DFT results

In3VO4 [Imm2] was studied in vdW-DF-C09, where its V/N equals 18 Å³/atom.
Within r2SCAN, the (11-20) surface of Ru2PtNi [R3m] (8.0 Å film) is found to have a WF of 4.7 eV.
Within HSE06, Mo_Ta (next to 4 Nb and 4 Ta) in tetragonal Nb2Ta3 [I4/mmm, tetragonal] (1 in every 15 substituted) is found to have an electronic density of states near the Fermi level (within about 0.4 eV) of 1.081 states/eV per atom.
The (010) surface of monoclinic RuTiZr2N4 [P2_1/m, monoclinic] (8.0-Å-thick slab) was studied in PBEsol, where its E_surf equals 2.6 J m⁻².
The (010) surface of orthorhombic IrRuLa4 [Cmmm, orthorhombic] (14.2-Å-thick slab) was studied in r2SCAN, where its E_surf equals 0.7 J m⁻².
Within PBEsol, C_N (next to 6 Ti) in tetragonal Ti2HfN3 [P4/nmm, tetragonal] (1 in every 24 substituted) is found to have a substitution energy of 1.6 eV.
rhombohedral ZnCuBa2 [R3m, rhombohedral] was studied in r2SCAN, where its heat of formation equals -0.1 eV atom⁻¹.
Within r2SCAN, the (010) surface of monoclinic MgSiPAs [Cc, monoclinic] (8.3-Å-thick slab) is found to have an electron affinity (EA) of 4.3 eV.
triclinic Al2K2Se3S [P1, triclinic] was studied in LDA (remark: doubtful: it includes the strain energy of another functional's geometry), where its heat of formation equals -1.2 eV atom⁻¹.
Neutral V_Nb (site 1 of 2) in monoclinic TiNb2Ta4C7 [Cm, monoclinic] (calculated in a cell of 42 atoms) was studied in optB88-vdW, where its electronic density of states near the Fermi level (within about 0.4 eV) equals 0.292 states/eV per atom.
Within HSE06, Ta_V in monoclinic LaVO4 (lanthanum vanadate) [P2_1/c, monoclinic] (1 in every 4 substituted) is found to have a lattice parameter along the a axis of 6.798 Å, a lattice constant b of 7.324 Å, a c of 8.267 Å, a mean dopant-site bond length (CN = 4) of 1.856 Å and a ΔV_atom/V_atom of 1.875 %.
Si_Ge (next to 4 Ge and 4 Sn) in monoclinic Sn3Ge2 [Cm, monoclinic] (8.33% Si doping) was studied in HSE03, where its electronic density of states near the Fermi level (within about 0.4 eV) equals 0.390 states/eV per atom.
Within r2SCAN, the (0001) surface of hexagonal CuAg3 [P6_3/mmc, hexagonal] (9.1-Å-thick slab) is found to have a mean nearest-neighbour distance of 2.754 Å, a geometric slab thickness excluding atomic radii of 6.903 Å and a minimum interatomic distance of 2.706 Å.
Within PBEsol, the (001) surface of cementite-type Cr3C (4.5-Å-thick slab) is found to have an E_surf of 3.3 J m⁻².
Within r²SCAN+D3(BJ), a free-standing 2D crystal of trigonal P (phosphorus) [P-3m1, trigonal] (N = 3 layers) is found to have a cleavage energy of 0.3 J m⁻².
Neutral Cu_Mg (site 2 of 3) in orthorhombic CuPdMg3 [Cmcm, orthorhombic] (30-atom simulation cell, with respect to the elemental phases) was studied in PBEsol, where its E_form equals 0.6 eV.
orthorhombic Al4ScAs3Se3 [Pmm2, orthorhombic] was studied in PET-OMat-S (machine-learned potential), where its K_0 equals 39 GPa.
Within HSE06, the (100) surface of tetragonal SnGeSi4 [I-4m2, tetragonal] (d_slab = 6.0 Å, hydrogen termination) is found to have a calculated bandgap of 1.7 eV.
Neutral V_Te (site 1 of 7) in monoclinic Hg5Be2Te7 [Cm, monoclinic] (42-atom simulation cell, with respect to the elemental phases) was studied in SevenNet-0 (machine-learned potential), where its E_form equals 1.1 eV.
Within r2SCAN, the (11-20) surface of rhombohedral ZnGdPO [R-3m, rhombohedral] (7.8-Å-thick slab) is found to have a net magnetization of 1.8 μ_B/atom.
Cd_Ga (6-fold site) in monoclinic Ga9Cu2Y3 [C2/m, monoclinic] (1 in every 18 substituted) was studied in PET-OMat-S (machine-learned potential), where its substitution energy equals 0.5 eV.
Neutral V_Co (10-fold site) in tetragonal Co9ThSi2 [I4_1/amd, tetragonal] (calculated in a cell of 24 atoms) was studied in r2SCAN (remark: doubtful), where its total spin moment per cell equals 22.52 Bohr magnetons.
monoclinic InSbS [Cm, monoclinic] was studied in LDA, where its electron effective mass equals 0.17 mₑ.
Within AM05, Ba_K (site 2 of 3) in monoclinic Cu2NaK3P2 [Pm, monoclinic] (1 in every 12 substituted) (remark: doubtful: it includes the strain energy of another functional's geometry) is found to have a substitution energy of -0.3 eV.